Calculated properties

Calculations on V_O + H near the interface of a-Al₂O₃ on bixbyite In₂O₃(001) (at a depth of 5.2 Å in amorphous Al₂O₃ from interface 1) with HISS (remark: one site in one model; one charge is only metastable; the passivant doesn't stay bonded at the defect; includes a wider rearrangement of the stack; the same calculation in HSE06 missed its lab check) yield a +3/+2 thermodynamic transition level with respect to the VBM of bixbyite In₂O₃ of 6.72 eV and a +3/+1 thermodynamic transition level with respect to the VBM of bixbyite In₂O₃ of 4.19 eV.